First-principles data

Task: estimate the rev-vdW-DF2 result for the reaction Ir(CH2CHCHCH2)(Cp)* → Ir(Cp)* + CH2CHCHCH2* on Ir(211) precovered with 7.7 NH per nm² (1.82 nm² of surface per periodic cell) (remark: the barrier may be too high, as the path starts above the reactants' lowest state).
Answer: breaking Ir-C bond distance at the TS 2.51 Å, modulus of the imaginary harmonic frequency of the transition structure on a rigid slab 99 cm-1, net adsorbate charge at the transition state from Bader analysis -0.03 e and ZPE difference between transition state and initial state -0.02 eV

Task: estimate the r2SCAN+rVV10 result for the non-polar Pbcn phase of HfO$_{2}$ with 6.25% of the cations replaced by Sc and 1.56% of the O sites vacant for charge compensation (coherent with the (001) plane of the polar phase at -2% biaxial strain, in its own most stable orientation, one SQS supercell (Hf$_{30}$Sc$_{2}$O$_{63}$)) (remark: not checked against measurements).
Answer: shortest cell edge in the pseudocubic setting 4.918 Å, intermediate edge length of the pseudocubic cell 5.120 Å and max(a$_{pc}$, b$_{pc}$, c$_{pc}$) 5.693 Å

Task: estimate the rev-vdW-DF2//r2SCAN+rVV10 result for Cl2 adsorbed on bare Si0.5Ge0.5(100), with buckled dimers (p(2×2)) (coverage 0.82 per nm², reacted: split into 2 × Cl (on Si), 1 Cl-Cl bond opened) (remark: the same calculation in r2SCAN+rVV10 missed its lab check; one random arrangement of the alloy).
Answer: ΔE$_{ads}$, reactive, from the gas phase (exothermic < 0) -4.71 eV

Q: What does DD-PBE0 on HSE06 geometries give for a C–Sc defect pair (C$_{O}$–Sc$_{Hf}$) in monoclinic HfO$_{2}$ (charge +1, spin 1, on the O site with 3 Hf at a mean 2.08 Å, about C1 symmetry, nucleus: Hf with 6 O at 2.04 to 2.27 Å and 1 C at 2.46 Å, 2.46 Å from the atom with the most spin) (remark: the ground state is unsure; the isotropic part lacks core polarization)?
A: The ¹⁷⁷Hf Fermi contact hyperfine interaction is 49.9 MHz and the ¹⁷⁷Hf anisotropic hyperfine parameter b (A∥ = a + 2b) is 4.80 MHz.

Q: What does DD-r2SCAN give for a C–Mg defect pair (C$_{Si}$–Mg$_{Si}$) in 4H-SiC (h and k Si sites, moment 2 μB for q = 0 and 1 μB for q = -1, metastable structure for q = -1) (remark: the spin is unsure; the carrier changes its orbital on the way; such barriers missed their lab check, and real ones can be far lower)?
A: The Marcus barrier for hole capture in charge state -1 is 0.17 eV.

Task: estimate the result of a collision-limit estimate on r2SCAN-D4//PBE0-D3(BJ) for the gas-phase reaction NbCl5(NCMe) → NbCl5 + MeCN (NCMe: acetonitrile) (remark: not checked against measurements).
Answer: upper-limit estimate of log10(k$_{∞}$ / s⁻¹) at T = 200 °C 9.8, upper-limit estimate of log10(k$_{∞}$ / s⁻¹) at T = 300 °C 11.1 and upper-limit estimate of log10(k$_{∞}$ / s⁻¹) at T = 400 °C 12.0

Task: estimate the RPBE on r2SCAN geometries result for substitutional Au on the Ti site (Au$_{Ti}$) in orthorhombic TiSi$_{2}$ (Cmcm, orthorhombic) (chemical potentials bounded by the elemental phases or spontaneous vacancy formation, competing compounds not considered) (remark: not checked against measurements).
Answer: heat of solution of bulk gold at the Ti-rich limit 3.95 eV and heat of solution of bulk gold at the Si-rich limit 2.57 eV

Q: What does HSE06 + one-dimensional multiphonon theory give for substitutional Mo on the Ga site (Mo$_{Ga}$) in beta-Ga$_{2}$O$_{3}$ (gallium site having 6 oxygen neighbours, mean distance 2.00 Å, excess of spin-up over spin-down worth 1 μB at charge +2 and 2 μB at charge +1) (remark: the host also self-traps holes; other routes probably dominate; the repulsion is overstated; such values missed their lab check badly, and real capture can be far faster)?
A: The direct multiphonon-emission cross section for valence-band hole capture at 300 K, q = +1 is 3.5e-24 cm², the direct multiphonon-emission cross section for valence-band hole capture at 450 K, q = +1 is 5.3e-23 cm², the hole capture coefficient C$_{p}$ at 300 K by direct multiphonon capture, initial charge state +1 is 2.1e-17 cm³/s and the E$_{a}$ of the hole-capture cross-section σ$_{p}$(T) around 300 K (initial charge state q = +1) is 0.17 eV.

Task: estimate the rev-vdW-DF2 result for gaseous Fe2(C4H14NSi2)4 in the saturated vapor over solid Fe2(C4H14NSi2)4 (C4H14NSi2 has SMILES C[SiH](C)[N-][SiH](C)C) (molecular crystal, sp. gr. P$\bar{1}$, Z(primitive) = 1) (remark: this method missed its lab check on differences between like compounds; melting and decomposition are ignored; this method overstates metal-organics' vapor pressures, on average over tenfold; the crystal's bond lengths may be wrong, to judge by measurements; this functional's sublimation energies depend on the pseudopotentials).
Answer: equilibrium mole fraction at the temperature corresponding to a vapor pressure of 1 mmHg 0.66

Q: What does DFT (PBEsol) give for H diffusion along the Rh Σ5(001) twist GB (fcc) (remark: the same calculation in r2SCAN missed its lab check)?
A: The energy of the segregated solute minus that at its most stable site in bulk Rh is -0.22 eV.

Task: estimate the HSE06 hybrid DFT result for Pt on Ge's site in rutile GeO2 (P42/mnm) (net spin 1 μB at charge +1 and 0 μB at charge 0) (remark: such values missed their lab check).
Answer: Franck–Condon shift d$_{FC}$ in charge state +1, from the geometry of charge state 0 0.68 eV, S$_{HR}$ in charge state +1, from the geometry of charge state 0 8.9, effective mode energy in charge state +1, one-dimensional +1/0 configuration coordinate 66 meV, Franck–Condon shift d$_{FC}$ in charge state 0, from the geometry of charge state +1 0.72 eV, S$_{HR}$ in charge state 0, from the geometry of charge state +1 9.3 and effective mode energy in charge state 0, one-dimensional +1/0 configuration coordinate 70 meV

Task: estimate the r2SCAN meta-GGA result for a Zn atom (bonded to 4 O; 1.86 Å from the defect) at an O vacancy (charge +2; the missing O was bonded to 4 Zn; nearest metals Zn at 1.9 Å, Zn at 2.0 Å, Zn at 2.1 Å, Zn at 2.9 Å and Zn at 3.3 Å) in amorphous indium-zinc oxide (1:5 In:Zn) (remark: such values missed their lab check; a learned potential made the glass).
Answer: ⁶⁷Zn quadrupole coupling constant (C_Q) 14.8 MHz and EFG asymmetry parameter η 0.61

Q: What does r2SCAN on HSE06 geometries give for a La–vacancy defect pair (La$_{Hf}$–V$_{O}$) in ordered Hf$_{0.5}$Zr$_{0.5}$O$_{2}$ (Pc, monoclinic) (polar orthorhombic phase, Hf and Zr in alternate (001) planes, charge +2, spin 1/2, on the O site with 2 Hf and 1 Zr at a mean 2.11 Å, about C1 symmetry, nucleus: Hf with 7 O at 2.01 to 2.24 Å, 2.2 Å from the atom with the most spin) (remark: the defect's images may have set the spin's place; the isotropic part lacks core polarization)?
A: The ¹⁷⁷Hf Fermi contact hyperfine interaction is -20.9 MHz and the ¹⁷⁷Hf anisotropic hyperfine parameter b (A∥ = a + 2b) is -0.70 MHz.

Q: What does r2SCAN+rVV10 give for the reaction WF6 → WF5* + F* (dissociative adsorption) on clean Pd(111) (cell cross-section 1.05 nm² parallel to the surface) (remark: r2SCAN+rVV10's magnetism here may be an artefact)?
A: The QTAIM (Bader) charge of the reacting W atom at the transition state is 2.96 e and the QTAIM (Bader) charge of the reacting F atom at the transition state is -0.66 e.

Task: estimate the r2SCAN+rVV10 result for a C atom (bonded to 3 H and Si; C-Si 1.85 Å) of intact adsorbed SiMe2(NMe2)2 on amorphous Al2O3 with 7.2 F per nm² (coverage 0.90 per nm²) (remark: one small patch, and a learned potential made the glass; the surface is metastable, as it has a lower form).
Answer: interatomic distance between bonded C and H atoms 1.09 Å and height above the topmost non-hydrogen atom of the adsorbate-free surface 1.1 Å

Task: estimate the HSE06 hybrid DFT result for V_As near the Al$_{2}$O$_{3}$/As-terminated GaAs(001) interface (6.5 Å into the GaAs from interface 1, the upper As-terminated (001) face of GaAs against Al2O3, at a site bonded to 4 Ga) (remark: one site in one model; shallow levels aren't counted; the defect moves or rebonds away from this site).
Answer: stable charge state at the VBM of GaAs 1 e and lowest-energy charge state with the Fermi level at the GaAs CBM -3 e

Task: estimate the r2SCAN+rVV10 result for the reaction Si-O + HBr → Si-Br + H-O of one molecule with one Si-O bond in Si$_{4}$O$_{5}$N$_{2}$ in the amorphous state (attacked Si centre linked to 3 O and 1 N, at one 1.64 Å bond selected for a low-lying TS and product, leaving O shared by 2 Si at an angle of 94°) (remark: barely checked against measurements; a learned potential made the glass; probably about 0.2 eV too low, to judge by coupled cluster on molecules).
Answer: barrier height ΔE‡ relative to the infinitely separated molecule and glass -0.08 eV and activation barrier ΔE‡ referenced to the molecule's most stable precursor state at the bond 0.35 eV

Q: What does PBE0-D3(BJ) on r2SCAN+rVV10 geometries give for one NH3 molecule in borosilicate glass with four B to 15 Si (modelled as Si30B8O72) (at one cell's lowest site, centred 2.19 Å from the nearest atom of the undisturbed glass, closest contact N to B 1.67 Å) (remark: not checked against measurements; the glass is a bond-switching model)?
A: The E(host + dissolved gas) − E(host) − E(free gas) is -1.06 eV.

Task: estimate the binary-encounter-Bethe (BEB) theory on G0W0 levels//ωB97X-D3(BJ) result for gaseous MoCl(NCMe) (name: (acetonitrile)chloromolybdenum) (remark: not checked against measurements; a ground state's spin is unsure).
Answer: maximum of the total ionization cross section σ$_{ion}$(E) for electron collisions 18.0 Å² and energy of the electron-impact ionisation cross-section maximum 66 eV

Q: What does PBEsol on r2SCAN geometries give for vacancy-mediated migration of Ga in tetragonal Ti$_{2}$N (P4$_{2}$/mnm, tetragonal) (substitutional on the Ti site, paired with V_Ti) (remark: the same calculation in r2SCAN missed its lab check)?
A: The activation energy of diffusion at a fixed vacancy concentration is 1.89 eV.

Task: estimate the r2SCAN meta-GGA result for interstitial Zr in monoclinic ZrO2 (P21/c) (net spin 0 μB at charge +4 and 1 μB at charge +3).
Answer: mass-weighted lattice relaxation ΔQ between the +4 and +3 charge states 1.54 amu^½ Å and largest atomic displacement between the +4 and +3 charge states 0.08 Å

Q: What does r2SCAN meta-GGA give for an In atom (with a share of the trapped electrons; neighbours O at 2.13, 2.14, 2.15 and 2.45 Å; nearest metal Zn at 2.76 Å; 1.9 Å from the defect) at an O vacancy (charge 0; the missing O was bonded to 1 In and 2 Zn; nearest metals Zn at 1.4 Å, Zn at 1.7 Å, In at 1.9 Å, Zn at 3.4 Å and Zn at 3.5 Å) in amorphous In-Zn oxide (In:Zn = 1:1) (remark: a learned potential made the glass)?
A: The s-electron gain inside the atomic sphere vs. the same atom with no defect is 0.05.

Q: What does PBEsol on HSE06 geometries give for a C–N defect pair (C$_{Ge}$–N$_{Ge}$) in alpha-Ge (at the measured lattice, charge 0, spin 1/2, about C3v symmetry, nucleus: Ge with 4 Ge at 2.44 to 2.50 Å, 3.88 Å from the atom with the most spin, mean of 6 alike)?
A: The Voronoi spin population of the atom is 0.009 electrons.

Task: estimate the r2SCAN meta-GGA result for an In atom (bonded to 5 O; to 6 O without the defect; 3.74 Å from the defect) at interstitial H (charge +1; as a hydroxyl; nearest metals In at 2.5 Å, In at 2.6 Å, Ga at 2.9 Å, In at 3.2 Å and In at 3.5 Å) in amorphous InGaZnO4 of low density (5.53 g/cm³) (remark: not checked against measurements; a learned potential made the glass; without the cell's charged background, about 0.2 eV higher per unit of positive charge; with the core hole its sign may differ).
Answer: ΔE$_{B}$(In 1s, initial state) with respect to the pristine-film In average 0.40 eV and initial-state In 1s core-level shift (CLS) from the same atom's binding energy in the pristine structure 0.26 eV

Q: What does r2SCAN on HSE06 geometries give for Si on Ga's site next to a vacancy of P in zinc-blende GaP (F-43m) (charge +1, spin 1/2, about Cs symmetry, nucleus: Ga with 3 P at 2.38 to 2.44 Å, 3.65 Å from the atom with the most spin, mean of 2 alike) (remark: this charge is never the stable one; the isotropic part lacks core polarization; in a test radical the isotropic part was over 25% off the all-electron value)?
A: The ⁶⁹Ga isotropic hyperfine coupling is 386 MHz and the b(⁶⁹Ga) (axial hf term, A∥ = a + 2b) is 16.9 MHz.

Task: estimate the optB88-vdW//rev-vdW-DF2 result for the reaction Ru(C2H5)Cp(CO)2* → Ru(C2H5)(CO)2* + (Cp)* on Ru(10-15) precovered with 8.9 O per nm² (1.69 nm² of surface per periodic cell) (remark: the same calculation in rev-vdW-DF2 missed its lab check on clean surfaces' barriers; the layer has a lower arrangement that the search missed; the layer rearranges into a higher form than its reference, and a lower one may exist; the search may have missed a lower arrangement of the layer; DFT didn't follow the whole path).
Answer: transition-state energy referenced to the vapor-phase reactant -0.25 eV

Task: estimate the HSE06 hybrid DFT result for Mg on Sc's site next to Mg on Sc's site in cubic Sc2O3 (Ia-3) (in its lowest form at each charge) (remark: the pair may not be bound; not checked against measurements).
Answer: charge-state transition level (0/2−) referenced to the VBM 1.37 eV, pressure dependence of the (0/-2) level above E$_{V}$, d(E$_{T}$ − E$_{V}$)/dP 5 meV/GPa and pressure coefficient of the (0/-2) transition level relative to the conduction band, as depth below the CBM 4 meV/GPa

Q: What does PBEsol on HSE06 geometries give for a S–Zn defect pair (S$_{Si}$–Zn$_{Si}$) in diamond cubic Si (Fd$\bar{3}$m, cubic) (charge +1, spin 1/2, about Cs symmetry, nucleus: Zn with 3 Si at 2.34 to 2.41 Å and 1 S at 2.59 Å, part of the defect, 2.41 Å from the atom with the most spin) (remark: probably depends on the cell's size)?
A: The Voronoi spin population of the atom is 0.075 electrons.

Task: estimate the HSE06 on r2SCAN geometries result for an O atom (bonded to 3 In and 1 Zn; 2.62 Å from the defect) at interstitial H (charge +1; as a hydroxyl; nearest metals Zn at 2.4 Å, Zn at 2.4 Å, In at 2.6 Å, Ga at 2.7 Å and In at 2.9 Å) in In-Ga-Zn oxide (amorphous, 5:1:6 metal atomic ratio) (remark: such values missed their lab check; a learned potential made the glass).
Answer: C_Q (e²qQ/h) of ¹⁷O 2.17 MHz

Task: estimate the HSE06 (partly with r2SCAN force constants) + T-matrix and Boltzmann transport result for substitutional Nb on the In site (Nb$_{In}$) in zinc blende InAs (F$\bar{4}$3m, cubic) (charge state +1, 1 unpaired electron, free-carrier scattering neglected, defect concentration 1 × 10²⁰ cm⁻³) (remark: the same calculation in r2SCAN missed its lab check on dopants that give free carriers; the defect's scattering is probably a little low; leaves out scattering by the defect's spin or reorientation; from a small supercell, whose images affect the defect strongly).
Answer: mean phonon-defect scattering rate at 0.5 THz (force-constant perturbation only) 0.10 ns⁻¹, mean phonon-defect scattering rate at 1 THz (force-constant perturbation only) 3.8 ns⁻¹, mean phonon-defect scattering rate at 1.5 THz (force-constant perturbation only) 38 ns⁻¹ and mean phonon-defect scattering rate at 2 THz (force-constant perturbation only) 50 ns⁻¹

Q: What does PBEsol on r2SCAN geometries give for iron impurity atoms dissolved in orthorhombic Mo$_{2}$C (Pbcn, orthorhombic) (chemical potentials bounded by the elemental phases or spontaneous vacancy formation, competing compounds not considered) (remark: the same calculation in r2SCAN missed its lab check)?
A: The activation energy for Mo-vacancy-mediated diffusion at equilibrium under Mo-rich conditions, referenced to the most stable site is 5.26 eV and the equilibrium activation energy Q for diffusion via Mo vacancies in the C-rich limit, measured from its lowest-energy site is 4.95 eV.

Q: What does LC-ωPBE-D3(BJ)/SMD//B3LYP-D4 give for HF-induced Si–H bond breaking in the silicon model cluster Si(SiH$_{3}$)$_{3}$–H in water (extra explicit waters: 2, etchant: 1 M, mechanism: associative) (remark: this method missed its lab check; the change with temperature is unreliable)?
A: The decadic logarithm of the Eyring–Polanyi rate per bond in s⁻¹ at 80 °C with etchant at 1 mol dm⁻³ is -9.4.